[r2SCAN] tetragonal BaMgGeS4 [I-4, no. 82]: computed energy gap = 2.8 eV
[r2SCAN] triclinic Li6Zr4S11 [P-1, no. 2]: computed energy gap = 1.3 eV
[HSE06] orthorhombic CsNiF5 [Immm, no. 71]: computed energy gap = 2.0 eV
[HSE06] α-NaOH [Cmcm, no. 63]: computed energy gap = 4.9 eV
[HSE06] monoclinic K3VO3S [P2_1/m, no. 11]: computed energy gap = 4.3 eV
[HSE06] tetragonal ThCl4 [I4_1/a, no. 88]: computed energy gap = 5.4 eV
[HSE06+D3] monoclinic Cd2IBr3 [Pm, no. 6]: computed energy gap = 3.4 eV
[r2SCAN] orthorhombic CsGaO2 [Cmmm, no. 65]: computed energy gap = 2.9 eV
[HSE06] orthorhombic LiDyTi2O6 [Pmn2_1, no. 31] (remark: 4f levels left out): computed energy gap = 4.6 eV
[DD-RSH-CAM] tetragonal K2MgH4 [I4/mmm, no. 139]: computed energy gap = 6.2 eV
[r2SCAN] hexagonal Zr3Ru3As2P [P-62m, no. 189]: computed energy gap = 0.0 eV
[G0W0 with spin-orbit coupling] orthorhombic K2GeAs2 [Ibam, no. 72]: computed energy gap = 2.0 eV